Y₂CoRu₃P₄ [C222, No. 21] (+2% (001) biaxial strain) was studied in PBEsol+DMFT, where its computed band-gap energy equals 0.00 eV.
Li2CdSnS4 [I-42m] (+3% biaxial strain in the (001) plane, other dimensions held) was studied in RS-DDH, where its computed direct band gap equals 3.238 eV. As measured, unstrained Li2CdSnS4 (Pmn21) has an optical gap of 3.26 eV (diffuse-reflectance spectroscopy).
Zn5S2Se2Te [R3m] (-1.5% biaxial strain in the (10-10) plane) was studied in LDA, where its strain-induced change in total energy equals 3.938 meV atom⁻¹ and its mean biaxial stress (tension positive) equals -1.979 GPa.
ZnN₆ [C2, No. 5] was studied in SCAN0, where its computed band-gap energy equals 5.99 eV.
hexagonal La2O3 [P-3m1] was studied in HSE06, where its calculated density equals 6.625 g/cm3, its mean nearest-neighbour (NN) spacing equals 2.430 Å, its lattice constant a equals 3.919 Å, its lattice parameter c equals 6.139 Å and its mean La–neighbor distance (6 nearest neighbors) equals 2.494 Å. Experimentally, it has a density of 6500 kg/m³ and a = 3.938, c = 6.136 Å (P-3m1, 298 K).
Within r2SCAN, Ca₂ThTe₂S₂ [Cmmm, No. 65] (remark: doubtful: two programs disagree under PBEsol) is found to have an average high-frequency dielectric constant of 6.128 and a static refractive index n(0) averaged over directions of 2.476.
Sr₂Zn₂In₂GaPb₃ [C2, No. 5] was studied in rev-vdW-DF2, where its V/N equals 28.9 Å³ per atom.
Within HSE06, CsKLi₂ZrTe₄ [P2, No. 3] is found to have a lowest zone-center optical phonon frequency (negative if imaginary) of 23.50 cm⁻¹.
Sr₄PbO₅ [I4, No. 79] was studied in LDA (remark: doubtful: it includes the strain energy of another functional's geometry), where its formation energy from the elements equals -2.70 eV atom⁻¹.
Cu₂ZrP₂ [P3̄m1, No. 164] was studied in HSE06 (remark: without LO-TO splitting), where its highest phonon wavenumber at q = 0 (without LO–TO splitting) equals 345 cm⁻¹.
Within DD-r2SCANH, AuAlS₂ [C2/c, No. 15] (under biaxial strain of +1.5% in the (001) plane, other dimensions fixed) is found to have a computed direct band gap of 2.352 eV.
Within LDA, PtRu₃ [Pm3̄m, No. 221] (remark: without LO-TO splitting) is found to have a highest phonon wavenumber at q = 0 (without LO–TO splitting) of 198 cm⁻¹.
Si₄C₃Ge [P4̄3m, No. 215] (under 3 GPa) was studied in HSEsol, where its computed band-gap energy equals 0.00 eV.
Within PBEsol, ordered KCaAs₀.₅P₀.₅ [P4̄m2, No. 115] is found to have an electron effective mass m* of 0.24 m_0.
Within LDA, SrNi2In2 [I4/mmm] is found to have an electronic density of states near the Fermi level (within about 0.2 eV) of 0.680 states/eV per atom.
Within PET-OMAD-S (machine-learned potential), BeGePAs [I2₁2₁2₁, No. 24] is found to have a B0 of 78 GPa.
Sr₂H₃Br [P3̄m1, No. 164] was studied in HSE06, where its B0 equals 36 GPa.
BaAu₂P₂ [P2₁/m, No. 11] was studied in PET-OMat-S (machine-learned potential), where its V/N equals 21.5 Å³ per atom.
Sc₂VMoGa₂ [P4̄m2, No. 115] was studied in PBEsol, where its electronic density of states near the Fermi level (within about 0.2 eV) equals 0.983 states/eV per atom and its spin polarization near the Fermi level equals 11.07 %.
Within HSE06, BeZnGe2As4 [I-4] is found to have a computed direct band gap of 1.578 eV.
Within PBEsol+SOC, gadolinium pyrosilicate [C2/m, No. 12] (under 10 GPa) is found to have a total magnetic moment per atom of 1.26 μ_B/atom.
MoZnAl₂ [I4̄m2, No. 119] was studied in mBEEF (remark: doubtful: the average over energy may be far from the value at the Fermi level itself, and can even change the other way), where its electronic density of states near the Fermi level (within about 0.2 eV) equals 0.089 states/eV per atom.
NbRhPtZn [I4̄m2, No. 119] was studied in PBEsol, where its lowest zone-center optical phonon frequency (negative if imaginary) equals 138.4 cm⁻¹, its phonon resistivity ρph perpendicular to c at T = 300 K equals 32.98 μΩ·cm, its phonon-limited resistivity along the c axis at 300 K equals 16.21 μΩ·cm, its λ equals 0.228 and its mean free path le of conduction electrons at 300 K equals 10.54 nm.
Within LDA, Mn₃Ga [Fm3̄m, No. 225] is found to have a lowest zone-center optical phonon frequency (negative if imaginary) of 90.12 cm⁻¹.